Relaxed structures from a DFT study of interstitial H near the interface of amorphous HfO2 on amorphous Al2O3

They can include metastable forms and reference structures, such as a clean host or a free molecule. Learned potentials proposed many of the starting structures, and made any amorphous part.

A periodic cell (Al52HHf40O158, charge +1), relaxed in HSE06:
251
Lattice="11 0 0 0 11 0 0 0 23.3476" pbc="T T T"
Al 3.313 7.17 0.017
O 0.768 4.524 0.158
Hf 0.05 6.558 0.254
Hf 1.199 9.514 0.332
Hf 4.705 2.3 0.443
O 2.42 0.181 0.523
O 9.685 3.071 0.514
O 3.768 5.464 0.52
O 7.127 7.249 0.629
Hf 8.177 1.841 0.803
Hf 4.516 9.998 0.969
O 10.042 8.224 1.148
Hf 8.058 8.94 1.069
O 1.745 7.618 1.157
O 4.419 7.831 1.33
O 8.589 10.981 1.47
O 7.466 4.971 1.589
O 1.009 1.954 1.677
O 6.314 9.825 1.796
Hf 5.352 5.825 1.857
O 4.401 1.149 2.005
O 5.059 3.759 1.961
O 10.176 5.63 2.006
Hf 0.075 3.775 2.156
O 0.866 9.88 2.333
O 7.057 1.76 2.614
O 3.418 9.934 2.635
Hf 2.355 0.731 2.747
O 1.63 4.425 3.066
Hf 2.883 7.999 3.062
Hf 10.644 8.38 3.14
O 8.435 9.034 3.156
Hf 8.431 5.262 3.319
O 3.89 6.279 3.317
Hf 7.388 10.889 3.355
O 9.538 3.483 3.529
O 6.593 6.458 3.497
Hf 5.296 2.636 3.666
O 1.153 7.227 3.696
O 3.489 1.826 4.139
O 9.411 6.967 4.172
O 7.088 3.968 4.337
O 1.262 0.871 4.435
O 8.96 0.574 4.477
O 4.513 4.231 4.62
Hf 2.614 5.152 4.61
Hf 7.459 7.93 4.728
O 6.364 9.753 4.728
O 3.224 8.53 4.946
Hf 8.381 2.515 5.047
O 10.745 9.18 4.973
O 6.449 1.57 5.163
Hf 10.761 0.127 5.463
O 1.905 3.514 5.577
Hf 5.711 5.559 5.645
O 7.742 6.047 5.754
O 5.763 7.588 5.865
O 1.315 6.053 6.033
Hf 4.642 9.281 6.012
O 4.175 0.264 6.099
Hf 2.629 1.632 6.085
O 10.051 5.079 6.122
Hf 10.511 7.176 6.057
O 10.282 2.086 6.186
O 8.573 8.599 6.222
O 3.804 5.885 6.461
O 1.407 0.032 6.812
O 8.105 3.167 6.916
O 4.344 2.81 7.023
Hf 0.632 4.125 7.008
Hf 5.647 1.238 7.191
O 0.897 8.218 7.287
O 9.889 10.635 7.398
O 7.719 0.817 7.524
O 6.268 5 7.521
Hf 8.419 5.107 7.471
Hf 2.525 6.974 7.618
Hf 7.914 9.831 7.57
O 5.875 10.105 7.692
O 1.607 2.426 7.837
O 9.59 6.911 7.843
O 3.694 8.691 7.83
Hf 9.418 1.8 8.076
Hf 0.627 9.954 8.321
O 10.071 3.805 8.419
O 1.521 5.332 8.384
Hf 4.895 4.02 8.642
O 3.878 0.774 8.695
O 6.001 2.346 8.946
O -0.001 0.816 9.368
O 4.147 5.874 9.377
O 8.365 9.212 9.358
Hf 4.29 9.907 9.412
O 8.368 5.475 9.527
Hf 2.227 1.656 9.606
O 3.187 3.505 9.694
O 2.11 10.327 9.729
Hf 9.404 7.327 9.833
O 2.216 7.312 9.905
O 10.969 8.692 9.877
O 8.891 2.178 10.008
O 5.782 8.435 10.047
Hf 2.206 5.244 10.258
O 5.857 10.92 10.436
Hf 9.589 4.062 10.502
O 0.784 3.842 10.573
O 5.621 3.953 10.824
Hf 5.596 1.868 10.889
Hf 4.535 7.136 10.911
O 10.491 6.055 10.995
Hf 7.26 9.593 11.069
O 3.613 8.95 11.237
Hf 10.203 0.883 11.292
O 3.715 1.485 11.265
Hf 1.494 8.94 11.257
O 8.362 7.835 11.489
O 1.289 1.479 11.585
O 8.265 0.256 11.772
O 8.266 4.433 12.047
O 10.183 2.739 12.133
Al 6.533 4.715 12.069
O 3.13 6.016 12.057
O 6.113 6.451 12.075
O 10.997 10.145 12.076
Al 0.877 3.221 12.226
Al 2.73 1.214 12.737
O 6.478 2.032 12.718
Al 10.643 6.282 12.735
O 0.938 7.54 12.829
Al 7.471 7.3 12.968
O 6.839 9.054 12.994
O 0.659 4.862 13.133
O 2.133 10.445 13.231
Al 8.13 1.285 13.338
O 2.23 2.937 13.361
Al 2.401 6.767 13.489
O 9.027 6.32 13.582
O 4.234 0.643 13.669
O 9.843 0.719 13.679
O 6.631 4.521 13.859
Al 0.343 10.647 13.863
Al 8.411 4.497 13.96
O 3.486 8.105 14.016
Al 5.649 1.481 14.204
O 8.643 2.767 14.305
Al 3.577 9.998 14.265
O 7.034 0.407 14.532
O 4.548 5.681 14.636
Al 1.531 4.067 14.678
O 6.732 7.275 14.744
Al 6.838 9.644 14.661
O 0.892 1.185 14.878
Al 10.239 2.085 14.908
H 3.624 5.555 14.944
O 2.134 5.821 15.048
Al 4.892 7.519 15.017
Al 5.621 4.439 15.248
O 5.158 9.436 15.234
O 10.828 9.615 15.211
O 10.844 3.8 15.327
O 5.322 2.681 15.484
O 8.228 9.132 15.627
O 8.429 5.158 15.806
O 3.112 10.805 15.795
Al 8.212 7.257 15.881
Al 2.208 1.333 16.037
O 2.427 3.186 15.981
O 9.993 7.045 16.191
O 9.687 1.188 16.331
Al 10.259 5.167 16.43
Al 9.318 10.392 16.358
Al 0.046 8.439 16.514
O 4.271 7.268 16.663
Al 2.332 6.277 16.862
O 5.922 4.84 16.955
Al 4.309 10.292 17.058
O 1.623 7.917 17.163
Al 5.579 2.31 17.27
O 0.769 5.486 17.306
O 7.303 2.826 17.427
Al 7.701 4.658 17.398
O 5.382 0.628 17.502
O 7.363 7.112 17.473
Al 8.582 1.639 17.592
O 10.351 9.678 17.636
O 8.029 10.978 17.599
O 2.534 1.534 17.738
Al 2.573 3.366 17.781
Al 5.611 7.557 17.792
O 9.618 4.392 17.948
O 3.229 5.135 17.9
O 5.495 9.267 17.962
O 2.93 10.069 18.219
O 4.442 3.125 18.433
Al 4.934 4.933 18.493
Al 6.779 10.311 18.624
Al 2.096 8.656 18.711
O 1.185 3.529 18.922
Al 0.198 5.035 19.01
O 7.662 5.129 19.123
O 9.193 2.049 19.163
O 5.321 6.554 19.169
Al 10.689 10.376 19.24
Al 2.678 0.513 19.269
Al 8.008 7.004 19.274
O 7.586 8.897 19.447
O 0.851 0.644 19.537
O 9.725 6.926 19.504
Al 8.854 3.837 19.625
O 0.676 8.998 19.697
O 1.134 6.272 19.928
O 3.07 7.927 19.943
O 6.704 0.439 20.089
Al 0.985 2.316 20.198
O 2.741 2.002 20.288
O 5.358 4.433 20.283
Al 3.971 3.212 20.423
O 9.447 10.768 20.395
Al 8.274 1.266 20.533
O 10.317 4.229 20.548
Al 0.006 7.557 20.465
O 3.788 10.658 20.531
Al 2.701 6.323 20.782
O 7.851 3.03 20.861
Al 5.743 6.105 20.985
O 7.258 7.031 20.983
O 2.983 4.546 21.119
Al 3.987 8.901 21.144
Al 7.243 8.773 21.166
Al 5.29 0.318 21.261
O 5.075 2.253 21.432
O 5.66 9.401 21.543
Al 6.403 3.494 21.645
O 4.332 6.977 21.71
O 0.494 2.42 21.916
Al 9.542 10.628 22.142
O 0.068 8.082 22.172
O 8.483 1.015 22.31
Al 10.398 3.877 22.368
O 6.432 5.111 22.387
O 1.944 6.36 22.42
O 8.375 9.319 22.424
O 9.453 5.534 22.721
O 3.127 8.979 22.776
Al 2.516 4.583 22.899
O 0.078 10.953 22.883
O 5.175 0.409 23.038
O 2.844 2.821 23.224
Al 1.368 1.579 23.287
O 6.632 2.739 23.301
Al 7.791 5.727 23.342

A periodic cell (Al104HHf80O316, charge +1), relaxed in HSE06:
501
Lattice="11 11 0 -11 11 0 0 0 23.3476" pbc="T T T"
Al 3.311 7.172 0.017
Al 3.315 18.172 0.014
O 0.764 4.526 0.151
Hf 0.045 6.56 0.248
O 0.767 15.525 0.157
Hf 0.054 17.561 0.25
Hf 1.203 9.519 0.329
Hf 1.19 20.515 0.339
Hf -6.296 13.303 0.444
Hf 4.706 13.295 0.433
O -1.316 3.071 0.505
O 3.762 5.465 0.523
O -8.586 11.181 0.524
O 2.417 11.188 0.516
O -1.32 14.075 0.516
O 3.77 16.464 0.521
O -3.88 7.241 0.626
O 7.144 7.277 0.604
Hf -2.822 12.836 0.803
Hf 8.173 12.847 0.796
Hf -6.488 9.999 0.961
Hf 4.525 10.001 0.974
O -0.967 8.219 1.146
Hf -2.951 8.933 1.067
Hf 8.078 8.956 1.079
O 1.743 7.621 1.153
O 1.748 18.621 1.158
O -0.94 19.235 1.152
O -6.578 7.832 1.327
O 4.421 7.829 1.332
O -2.412 10.975 1.469
O 8.595 10.992 1.468
O -3.533 4.964 1.582
O -3.537 15.995 1.587
O 1.008 1.953 1.681
O 1.007 12.959 1.675
O -4.689 9.825 1.792
O 6.323 9.831 1.798
Hf -5.645 5.82 1.851
Hf 5.345 5.821 1.864
O -0.828 5.627 2.001
O 4.403 12.139 1.993
O -6.604 12.152 2.005
O -5.942 14.761 1.964
O 5.06 14.752 1.955
O -0.817 16.643 2.011
Hf 0.077 3.777 2.152
Hf 0.076 14.782 2.157
O 0.857 9.889 2.324
O 0.868 20.877 2.343
O -7.58 9.936 2.627
O 3.409 9.931 2.627
O -3.946 12.758 2.61
O 7.056 12.76 2.605
Hf 2.355 11.735 2.742
Hf -8.649 11.728 2.754
O 1.626 4.428 3.071
Hf 2.882 7.996 3.062
Hf -0.36 8.389 3.137
O 1.633 15.423 3.067
Hf 2.896 18.998 3.057
Hf -0.342 19.358 3.15
O -2.569 9.032 3.153
O 8.446 9.039 3.162
Hf -2.567 5.26 3.315
O 3.884 6.273 3.318
Hf -2.571 16.269 3.322
O 3.9 17.278 3.315
Hf -3.611 10.889 3.353
Hf 7.393 10.896 3.368
O -1.457 3.481 3.526
O -4.401 6.455 3.492
O -1.462 14.492 3.53
O -4.407 17.466 3.498
O 1.147 7.237 3.689
Hf -5.708 13.633 3.669
Hf 5.302 13.636 3.663
O 1.174 18.21 3.696
O -7.516 12.828 4.14
O 3.497 12.822 4.132
O -1.589 6.967 4.166
O -1.584 17.966 4.183
O -3.906 3.962 4.337
O -3.911 14.972 4.332
O 1.263 11.876 4.427
O -2.042 11.578 4.472
O 8.972 11.57 4.483
O -9.733 11.854 4.452
Hf 2.617 5.143 4.619
O -6.483 15.232 4.623
O 4.516 15.229 4.612
Hf 2.614 16.161 4.612
Hf -3.54 7.929 4.727
Hf 7.463 7.931 4.733
O 6.359 9.747 4.718
O -4.628 9.756 4.731
O -7.767 8.544 4.932
O 3.227 8.528 4.942
O -0.262 9.188 4.966
Hf -2.621 13.519 5.048
O -0.236 20.161 4.984
Hf 8.395 13.511 5.052
O -4.554 12.577 5.162
O 6.464 12.555 5.151
Hf -0.238 11.135 5.458
Hf 10.769 11.108 5.489
O 1.904 3.507 5.581
Hf -5.285 5.557 5.636
O 1.912 14.519 5.577
Hf -5.285 16.557 5.658
O -3.255 6.047 5.751
O -3.257 17.045 5.759
O -5.238 7.588 5.858
O 5.767 7.586 5.872
O 1.309 6.052 6.027
Hf -6.356 9.284 6.016
Hf 4.644 9.276 6.015
O 1.326 17.057 6.046
O -0.953 5.071 6.118
Hf -0.499 7.172 6.056
O -6.822 11.268 6.092
O 4.179 11.258 6.095
Hf -8.375 12.622 6.096
Hf 2.636 12.635 6.084
O -0.941 16.096 6.144
Hf -0.476 18.185 6.086
O -0.713 2.079 6.195
O -2.425 8.592 6.223
O 8.574 8.61 6.223
O -0.721 13.091 6.176
O 3.809 16.882 6.449
O 3.803 5.886 6.464
O -9.591 11.019 6.834
O 1.408 11.033 6.803
O -2.894 3.159 6.917
O -2.893 14.18 6.912
Hf 0.627 4.116 7.009
O -6.655 13.821 7.022
O 4.347 13.798 7.01
Hf 0.642 15.13 7.016
Hf -5.356 12.245 7.197
Hf 5.654 12.227 7.19
O 0.888 8.22 7.275
O 0.911 19.207 7.321
O -1.112 10.64 7.387
O 9.9 10.623 7.418
O -4.73 4.992 7.507
Hf -2.582 5.102 7.473
O -3.282 11.828 7.516
O 7.728 11.807 7.526
O -4.729 16.011 7.536
Hf -2.573 16.114 7.488
Hf 2.508 6.976 7.617
Hf -3.088 9.84 7.561
Hf 7.927 9.822 7.594
Hf 2.549 17.957 7.647
O -5.123 10.117 7.681
O 5.883 10.097 7.692
O 1.6 2.42 7.841
O -1.407 6.902 7.844
O -7.302 8.694 7.828
O 3.694 8.685 7.831
O 1.611 13.423 7.83
O -1.418 17.934 7.861
Hf -1.577 1.795 8.091
Hf -1.58 12.804 8.074
Hf 0.626 9.957 8.315
O -0.935 3.807 8.427
O 1.541 5.31 8.369
O -0.924 14.803 8.418
O 1.505 16.336 8.401
Hf 0.641 20.939 8.367
Hf -6.113 15.027 8.645
Hf 4.892 15.018 8.63
O -7.125 11.785 8.677
O 3.88 11.764 8.693
O 6.004 13.339 8.933
O -5.004 13.358 8.95
O -2.648 9.222 9.349
O 4.125 16.878 9.306
O -0.005 0.811 9.383
O 4.153 5.887 9.391
O 8.392 9.221 9.385
Hf -6.721 9.919 9.414
Hf 4.295 9.897 9.415
O 0 11.812 9.356
O -2.648 5.48 9.523
O -2.605 16.472 9.544
Hf -8.774 12.646 9.608
Hf 2.225 12.658 9.61
O 3.183 3.508 9.695
O -8.877 10.341 9.744
O 2.109 10.317 9.725
O 3.191 14.501 9.683
Hf -1.615 7.336 9.836
O 2.149 7.301 9.874
O -0.054 8.708 9.867
Hf -1.562 18.32 9.867
O 2.256 18.308 9.923
O 0.001 19.673 9.924
O -2.117 2.18 10.013
O -5.226 8.452 10.016
O -2.112 13.176 9.996
O 5.801 8.433 10.053
Hf 2.205 5.254 10.257
Hf 2.199 16.226 10.283
O -5.156 10.938 10.428
O 5.859 10.915 10.442
Hf -1.436 4.071 10.518
Hf -1.387 15.047 10.513
O 0.767 3.879 10.585
O 0.801 14.782 10.56
O -5.377 14.969 10.833
O 5.617 14.962 10.791
Hf -6.486 7.139 10.861
Hf 4.583 7.119 10.931
Hf -5.405 12.881 10.895
Hf 5.596 12.871 10.876
O -0.551 6.069 11.015
O -0.454 17.039 11.005
Hf -3.764 9.6 11.062
Hf 7.271 9.595 11.083
Hf 1.485 8.923 11.243
O 3.611 8.914 11.215
O -7.373 8.962 11.236
Hf -0.797 0.881 11.311
Hf -0.803 11.852 11.281
O -7.289 12.498 11.26
O 3.717 12.483 11.257
Hf 1.521 19.89 11.346
O -2.651 7.861 11.489
O -2.617 18.842 11.503
O 1.282 1.501 11.584
O 1.293 12.438 11.58
O -2.743 11.257 11.761
O 8.257 11.269 11.779
O 3.133 6.029 12.05
O -4.888 6.479 12.02
O -2.711 15.42 12.046
O 3.198 16.95 12.006
O -0.829 2.751 12.13
O -2.773 4.44 12.057
Al -4.507 4.741 12.057
O 6.154 6.45 12.086
O -0.009 10.123 12.077
O -0.817 13.693 12.118
Al -4.438 15.708 12.075
O -0.001 21.138 12.101
Al 0.864 3.24 12.23
Al 0.886 14.165 12.227
Al -8.273 12.233 12.735
Al 2.739 12.194 12.735
O -4.517 13.044 12.717
O 6.464 13.06 12.703
Al -0.379 6.291 12.754
O 0.936 7.537 12.83
Al -0.237 17.26 12.761
O 1.113 18.448 12.826
Al -3.561 7.32 12.96
O -4.191 9.079 12.987
O 6.857 9.055 13.01
Al -3.481 18.297 12.991
O 0.645 4.874 13.147
O 0.651 15.763 13.103
O 2.135 10.427 13.218
O -8.874 10.488 13.237
Al -2.865 12.283 13.333
Al 8.113 12.321 13.333
O 2.218 2.949 13.364
O 2.245 13.895 13.364
Al 2.406 6.775 13.488
O -2.005 6.343 13.586
O -1.903 17.305 13.57
Al 2.724 17.607 13.624
O 4.244 11.622 13.658
O -6.761 11.667 13.662
O -1.166 11.698 13.682
O 9.836 11.751 13.67
O -4.451 4.579 13.854
Al 0.343 10.638 13.86
Al -10.662 10.674 13.876
O -4.337 15.528 13.861
Al -2.672 4.524 13.976
O 3.506 8.101 14.012
O -7.486 8.202 14.002
Al -2.548 15.504 13.96
Al -5.342 12.488 14.206
Al 5.618 12.532 14.195
O -2.38 2.8 14.301
Al -7.424 10.03 14.267
Al 3.574 9.992 14.263
O -2.35 13.764 14.297
O -3.961 11.412 14.527
O 7.013 11.455 14.527
O 4.353 16.864 14.468
O 4.567 5.685 14.642
Al 1.523 4.078 14.685
O -4.276 7.322 14.74
O 6.753 7.256 14.748
Al -4.171 9.643 14.67
Al 6.833 9.695 14.661
Al 1.52 15.077 14.676
O 0.868 1.205 14.904
Al -0.782 2.112 14.91
H 3.64 5.554 14.938
O 0.881 12.174 14.87
Al -0.762 13.08 14.907
O 2.147 5.829 15.045
Al -6.139 7.527 15.015
Al 4.914 7.522 15.022
Al 5.348 15.599 15.122
O 1.939 16.829 15.073
O 5.163 9.441 15.241
O -0.166 9.608 15.21
Al -5.349 15.45 15.248
O -0.192 20.634 15.21
O -0.159 3.808 15.341
O -5.838 9.494 15.294
O -0.174 14.794 15.334
O 5.209 13.79 15.386
O -5.666 13.694 15.483
O -2.764 9.143 15.622
O 8.212 9.156 15.624
O -2.581 5.182 15.8
O -7.895 10.837 15.792
O 3.075 10.785 15.782
O -2.571 16.163 15.81
Al -2.788 7.268 15.861
Al -2.798 18.281 15.906
O 2.431 3.202 15.982
Al 2.193 12.329 16.033
Al -8.799 12.351 16.042
O 2.392 14.179 15.986
O -1.006 7.051 16.193
O -1.028 18.064 16.208
O -1.311 12.188 16.334
O 9.632 12.203 16.311
Al -0.752 5.173 16.44
Al -1.679 10.394 16.354
Al 9.313 10.404 16.351
Al -0.746 16.169 16.431
Al 0.049 8.441 16.514
Al 0.043 19.446 16.502
O -6.729 7.308 16.672
O 4.298 7.299 16.673
Al 2.28 17.256 16.807
Al 2.33 6.281 16.858
O 5.817 15.878 16.87
Al -6.67 10.28 17.025
Al 4.322 10.322 17.027
O -5.06 15.848 16.957
O 1.63 7.922 17.16
Al 5.506 13.402 17.156
O 1.61 18.916 17.153
Al -3.407 4.692 17.327
O 0.777 5.489 17.299
O 5.311 11.723 17.32
Al -5.425 13.311 17.268
O 7.247 13.865 17.35
O -3.7 13.814 17.434
Al -3.284 15.632 17.395
O 0.722 16.498 17.354
O -3.65 7.115 17.455
O -5.622 11.633 17.504
O -3.64 18.156 17.496
O -0.645 9.681 17.634
O -2.967 10.977 17.604
O 8.005 10.974 17.596
Al -2.413 12.637 17.597
Al 8.498 12.653 17.55
O -0.656 20.694 17.629
O 2.483 12.535 17.742
O -8.463 12.553 17.741
Al 2.584 3.382 17.779
Al -5.398 7.575 17.786
Al 5.615 7.605 17.812
Al 2.527 14.374 17.779
O 3.244 5.155 17.897
O -1.412 15.362 17.942
O 3.175 16.154 17.893
O -1.355 4.407 17.959
O -5.507 9.279 17.996
O 5.521 9.328 17.989
O -8.065 10.071 18.202
O 2.953 10.074 18.214
O -6.552 14.142 18.432
O 4.402 14.152 18.408
Al 4.951 4.954 18.488
Al 4.877 15.962 18.453
Al -4.22 10.315 18.628
Al 2.107 8.666 18.702
Al 6.859 10.256 18.683
Al 2.102 19.654 18.689
O 1.208 3.54 18.932
O 1.158 14.534 18.944
Al 0.193 5.024 19
Al 0.172 16.052 19.037
O -1.874 2.062 19.112
O -3.367 5.13 19.062
O -3.346 16.125 19.119
O -5.698 6.56 19.158
O 5.332 6.577 19.178
Al -0.313 10.37 19.241
O -1.807 13.038 19.172
Al -0.303 21.39 19.227
Al -3.001 7.004 19.251
Al -8.31 11.513 19.253
Al 2.675 11.514 19.261
Al -2.984 17.978 19.285
O -3.408 8.897 19.444
O -1.288 6.931 19.506
O 7.64 8.87 19.495
O -10.141 11.653 19.532
O -1.263 17.887 19.511
Al -2.161 3.852 19.576
O 0.851 11.631 19.559
Al -2.155 14.827 19.624
O 0.681 8.992 19.687
O 0.673 20 19.679
O 1.124 6.264 19.93
O 3.068 7.925 19.942
O 3.058 18.933 19.946
O 1.13 17.269 19.957
O -4.297 11.439 20.095
O 6.704 11.437 20.077
Al 1.008 2.32 20.199
Al 0.986 13.307 20.201
O -8.242 12.998 20.289
O 2.743 13.002 20.284
O -5.64 15.443 20.282
O 5.353 15.434 20.261
O -1.556 10.757 20.398
O 9.454 10.799 20.38
Al -7.022 14.218 20.413
Al 3.972 14.217 20.396
O -0.699 4.215 20.535
Al 0 7.555 20.457
O -7.211 10.657 20.528
O 3.784 10.655 20.534
Al -2.727 12.26 20.537
Al 8.267 12.292 20.515
Al 0.012 18.563 20.461
O -0.709 15.235 20.56
Al 2.692 6.321 20.779
O 7.851 14.053 20.848
Al 2.701 17.325 20.782
O -3.159 14.024 20.86
Al -5.269 6.101 20.966
Al 5.736 6.104 20.993
O -3.751 7.021 20.963
O -3.731 18.005 21.004
O 2.985 4.547 21.119
Al -7.017 8.903 21.138
Al 3.987 8.9 21.142
O 2.988 15.547 21.119
Al 7.254 8.742 21.207
Al -3.761 8.763 21.158
Al 5.289 11.319 21.25
Al -5.712 11.319 21.258
O -5.925 13.261 21.434
O 5.074 13.251 21.414
O -5.342 9.398 21.545
O 5.668 9.393 21.527
Al 6.395 14.5 21.627
O -6.67 6.978 21.706
O 4.33 6.98 21.713
Al -4.599 14.496 21.651
O 0.501 2.423 21.913
O 0.491 13.424 21.918
Al -1.461 10.616 22.142
Al 9.543 10.65 22.127
O 0.064 8.083 22.165
O 0.072 19.087 22.169
O -2.515 12.009 22.312
O 8.476 12.029 22.296
Al -0.61 3.876 22.352
O -4.58 5.112 22.378
O 1.943 6.363 22.419
O -2.633 9.31 22.422
O 8.393 9.332 22.428
Al -0.608 14.88 22.37
O -4.584 16.109 22.402
O 1.948 17.359 22.426
O -1.552 5.535 22.715
O -1.549 16.54 22.729
O -7.876 8.981 22.776
O 3.133 8.982 22.778
Al 2.513 4.584 22.898
O 0.073 10.949 22.881
O -10.925 10.959 22.882
Al 2.518 15.584 22.896
O -5.829 11.413 23.035
O 5.178 11.404 23.027
O -8.159 13.824 23.23
O 2.844 13.823 23.225
Al 1.366 1.58 23.289
Al -3.216 5.72 23.333
Al 1.367 12.586 23.286
O -4.366 13.737 23.305
O 6.627 13.741 23.287
Al -3.214 16.743 23.335
